| Crystal | Space group | System | Functional | Remark | Formation energy from the elements [eV/atom] |
|---|---|---|---|---|---|
| Sr2In3MnO8 | P21 | - | PBE+U | - | -2.3 |
| cesium thallium tin fluoride CsTlSnF6 | P3m1, No. 156 | - | DFT (PBEsol) | - | -2.5 |
| Sn2ZrTe3S2Se | P3m1, No. 156 | - | PBE+D3(BJ) | - | -0.6 |
| Pt3Ni4 | Cm | spins ferromagnetic | DFT (r2SCAN) | doubtful: it includes the strain energy of another functional's geometry | -0.1 |
| double perovskite Ba2NdNbO6 | - | - | DFT (PBE) | - | -3.0 |
| magnesium zinc oxide MgZn5O6 | R3, No. 146 | - | DFT (PBE) | - | -1.6 |
| holmium platinum nickel silicide Ho4Pt5Ni2Si2 | Pbam, No. 55 | - | DFT (PBE) | - | -1.0 |
| lacunar spinel V4GaS8 | F-43m, No. 216 | - | PET-OMat-S (machine-learned potential) | - | -0.9 |